DFT results

At the r2SCAN meta-GGA level, SrZnS2 (No. 15) shows a heat of formation of -1.64 eV atom⁻¹. According to r2SCAN meta-GGA, Er2Mo4Mn3B6 (R-3m) has a heat of formation of -0.46 eV atom⁻¹. According to r2SCAN meta-GGA, GeSi2O6 (No. 5) has a heat of formation of -2.59 eV atom⁻¹. According to r2SCAN meta-GGA, Sr2YbTaO6 (No. 14) has a maximum altermagnetic splitting ΔE_max of 0.15 eV, an avg. altermagnetic splitting ΔE_avg of 0.018 eV and an energy gain of the most stable altermagnetic configuration over the lowest non-altermagnetic one of -0.1 meV per magnetic atom.